DFT results

## surface reaction SiI2CH3(ad) → CH3(ad) + SiI2(ad) on Si-terminated TiSi2(021) (C49 phase, axis order a < c < b)
rev-vdW-DF2 results
remark: further bonds break past the saddle
length of the breaking C-Si bond in the transition state: 2.17 angstrom
imaginary frequency of the transition state (magnitude, rigid slab): 231 cm-1
q_Bader(ads) at the TS: -0.51 e
ZPE correction to E_a,fwd: -0.09 eV